First-principles data

We ran GGA-PBE on AlGaIn₂O₆ (No. 187) and found that its calculated band gap is 1.88 eV.
We ran HSE06@PBE on Al₃Ga₅N₈ (No. 8) and found that its calculated band gap is 3.82 eV.
When PdPtSi₂ (No. 26) ([010] axis strained uniaxially by -0.75%) is calculated with LAK, the calculated band gap is 0.00 eV.
We ran GGA-PBEsol on AuCuSn₂ (No. 164) ([0001] axis strained uniaxially by -1.5%) and found that its calculated band gap is 0.00 eV.